Calculated properties

- PbSb2O6-type CaSb2O6: r2SCAN crystal elongation from the Wulff construction 1, equilibrium crystal shape (ECS) flatness 1.43, fraction of the Wulff shape covered by the predominant {hkl} family 84 %, ⟨γ⟩_Wulff 1.056 J/m^2, formation energy at a particle size of 5 nm -1.952 eV atom⁻¹, sphericity (Wulff construction) 0.89
- alpha-PbO (space group P4/nmm, no. 129): r2SCAN+rVV10 crystal elongation from the Wulff construction 1, equilibrium crystal shape (ECS) flatness 2.76, fraction of the Wulff shape covered by the predominant {hkl} family 57 %, ⟨γ⟩_Wulff 0.36 J/m^2, formation energy at a particle size of 5 nm -1.200 eV atom⁻¹, sphericity (Wulff construction) 0.75
- CaLaMg (space group P4/nmm, no. 129): r2SCAN+rVV10 crystal elongation from the Wulff construction 1, equilibrium crystal shape (ECS) flatness 1.27, fraction of the Wulff shape covered by the predominant {hkl} family 27 %, ⟨γ⟩_Wulff 0.716 J/m^2, formation energy at a particle size of 5 nm 0.144 eV atom⁻¹, sphericity (Wulff construction) 0.92
- Y2Al (space group Pnma, no. 62): r2SCAN crystal elongation from the Wulff construction 1.04, equilibrium crystal shape (ECS) flatness 1.016, fraction of the Wulff shape covered by the predominant {hkl} family 21 %, ⟨γ⟩_Wulff 1.17 J/m^2, formation energy at a particle size of 5 nm -0.090 eV atom⁻¹, sphericity (Wulff construction) 0.96
- Cu2HgGeSe3S (space group Cm, no. 8): r2SCAN+rVV10 crystal elongation from the Wulff construction 1.01, equilibrium crystal shape (ECS) flatness 1.162, fraction of the Wulff shape covered by the predominant {hkl} family 24 %, ⟨γ⟩_Wulff 0.54 J/m^2, formation energy at a particle size of 5 nm -0.213 eV atom⁻¹, sphericity (Wulff construction) 0.94
- Mg2GeO4 (space group Fd-3m, no. 227): r2SCAN+rVV10 (remark: with most of the surface rearranged) crystal elongation from the Wulff construction 1, equilibrium crystal shape (ECS) flatness 1, fraction of the Wulff shape covered by the predominant {hkl} family 43 %, ⟨γ⟩_Wulff 2.039 J/m^2, formation energy at a particle size of 5 nm -2.468 eV atom⁻¹, sphericity (Wulff construction) 0.96
- SrN2 (space group I4/mmm, no. 139): r2SCAN+rVV10 crystal elongation from the Wulff construction 1.28, equilibrium crystal shape (ECS) flatness 1, fraction of the Wulff shape covered by the predominant {hkl} family 72 %, ⟨γ⟩_Wulff 0.638 J/m^2, formation energy at a particle size of 5 nm -0.640 eV atom⁻¹
- pyrite-type Ir3Te8 (space group R-3, no. 148): r2SCAN (remark: with most of the surface rearranged) crystal elongation from the Wulff construction 1.36, equilibrium crystal shape (ECS) flatness 1, fraction of the Wulff shape covered by the predominant {hkl} family 52 %, ⟨γ⟩_Wulff 0.557 J/m^2, formation energy at a particle size of 5 nm -0.175 eV atom⁻¹, sphericity (Wulff construction) 0.93
- YAg4Cd8 (space group I4/mmm, no. 139): r2SCAN+rVV10 crystal elongation from the Wulff construction 1, equilibrium crystal shape (ECS) flatness 1, fraction of the Wulff shape covered by the predominant {hkl} family 17 %, ⟨γ⟩_Wulff 1.08 J/m^2, formation energy at a particle size of 5 nm 0.022 eV atom⁻¹, sphericity (Wulff construction) 0.98
- ordered Hf0.25Zr0.75O2 (space group P-1, no. 2): r2SCAN+rVV10 crystal elongation from the Wulff construction 1.02, equilibrium crystal shape (ECS) flatness 1.12, fraction of the Wulff shape covered by the predominant {hkl} family 25 %, ⟨γ⟩_Wulff 1.54 J/m^2, formation energy at a particle size of 5 nm -3.666 eV atom⁻¹, sphericity (Wulff construction) 0.89
- MnP-type PtGe (space group Pnma): r2SCAN crystal elongation from the Wulff construction 1.03, equilibrium crystal shape (ECS) flatness 1.16, fraction of the Wulff shape covered by the predominant {hkl} family 34.6 %, ⟨γ⟩_Wulff 1.05 J/m^2, formation energy at a particle size of 5 nm -0.332 eV atom⁻¹, sphericity (Wulff construction) 0.93
- cubic BAs: r2SCAN crystal elongation from the Wulff construction 1, equilibrium crystal shape (ECS) flatness 1, ⟨γ⟩_Wulff 1.61 J/m^2, formation energy at a particle size of 5 nm 0.069 eV atom⁻¹, sphericity (Wulff construction) 0.954
- Dy3Pt7Ge4 (space group C2/m, no. 12): r2SCAN crystal elongation from the Wulff construction 1.03, equilibrium crystal shape (ECS) flatness 1.08, fraction of the Wulff shape covered by the predominant {hkl} family 25.3 %, ⟨γ⟩_Wulff 1.23 J/m^2, formation energy at a particle size of 5 nm -0.848 eV atom⁻¹, sphericity (Wulff construction) 0.94
- BaLa5Te8 (space group I-4): r2SCAN+rVV10 crystal elongation from the Wulff construction 1.01, equilibrium crystal shape (ECS) flatness 1, fraction of the Wulff shape covered by the predominant {hkl} family 25 %, ⟨γ⟩_Wulff 0.652 J/m^2, formation energy at a particle size of 5 nm -1.744 eV atom⁻¹, sphericity (Wulff construction) 0.97
- Co2Ge (space group Pnma, no. 62): r2SCAN crystal elongation from the Wulff construction 1.03, equilibrium crystal shape (ECS) flatness 1.01, fraction of the Wulff shape covered by the predominant {hkl} family 33 %, ⟨γ⟩_Wulff 1.47 J/m^2, formation energy at a particle size of 5 nm 0.146 eV atom⁻¹, sphericity (Wulff construction) 0.93
- BaPt5Ge12 (space group C2/m, no. 12): r2SCAN crystal elongation from the Wulff construction 1.07, equilibrium crystal shape (ECS) flatness 1.125, fraction of the Wulff shape covered by the predominant {hkl} family 17 %, ⟨γ⟩_Wulff 0.88 J/m^2, formation energy at a particle size of 5 nm -0.261 eV atom⁻¹, sphericity (Wulff construction) 0.95
- Sc3PbO (space group Pm-3m, no. 221): r2SCAN+rVV10 crystal elongation from the Wulff construction 1, equilibrium crystal shape (ECS) flatness 1, fraction of the Wulff shape covered by the predominant {hkl} family 50 %, ⟨γ⟩_Wulff 1.072 J/m^2, formation energy at a particle size of 5 nm -1.387 eV atom⁻¹, sphericity (Wulff construction) 0.95
- Ba3NiO5 (space group I4/mcm, no. 140): r2SCAN crystal elongation from the Wulff construction 1.24, equilibrium crystal shape (ECS) flatness 1, fraction of the Wulff shape covered by the predominant {hkl} family 63 %, ⟨γ⟩_Wulff 0.66 J/m^2, formation energy at a particle size of 5 nm -2.149 eV atom⁻¹, sphericity (Wulff construction) 0.92
- orthorhombic YNiO3 perovskite: r2SCAN crystal elongation from the Wulff construction 1.04, equilibrium crystal shape (ECS) flatness 1, ⟨γ⟩_Wulff 1.493 J/m^2, formation energy at a particle size of 5 nm -2.397 eV atom⁻¹, sphericity (Wulff construction) 0.93
- Hf3Ge2 (space group P4/mbm, no. 127): r2SCAN crystal elongation from the Wulff construction 1.01, equilibrium crystal shape (ECS) flatness 1, fraction of the Wulff shape covered by the predominant {hkl} family 56 %, ⟨γ⟩_Wulff 1.93 J/m^2, formation energy at a particle size of 5 nm -0.476 eV atom⁻¹, sphericity (Wulff construction) 0.96
- LiBa3Sn3 (space group C2/m, no. 12): r2SCAN+rVV10 crystal elongation from the Wulff construction 1.15, equilibrium crystal shape (ECS) flatness 1.087, fraction of the Wulff shape covered by the predominant {hkl} family 25 %, ⟨γ⟩_Wulff 0.60 J/m^2, formation energy at a particle size of 5 nm -0.593 eV atom⁻¹, sphericity (Wulff construction) 0.92
- Ti13In3 (space group Amm2, no. 38): r2SCAN crystal elongation from the Wulff construction 1.03, equilibrium crystal shape (ECS) flatness 1.02, fraction of the Wulff shape covered by the predominant {hkl} family 36 %, ⟨γ⟩_Wulff 1.617 J/m^2, formation energy at a particle size of 5 nm 0.140 eV atom⁻¹, sphericity (Wulff construction) 0.94
- GeIrO4 (space group Cmmm, no. 65): r2SCAN crystal elongation from the Wulff construction 1.01, equilibrium crystal shape (ECS) flatness 1.37, fraction of the Wulff shape covered by the predominant {hkl} family 29 %, ⟨γ⟩_Wulff 1.645 J/m^2, formation energy at a particle size of 5 nm -1.150 eV atom⁻¹
- Lu2In (space group P63/mmc, no. 194): r2SCAN+rVV10 crystal elongation from the Wulff construction 1.06, equilibrium crystal shape (ECS) flatness 1, fraction of the Wulff shape covered by the predominant {hkl} family 49 %, ⟨γ⟩_Wulff 1.281 J/m^2, formation energy at a particle size of 5 nm -0.164 eV atom⁻¹, sphericity (Wulff construction) 0.94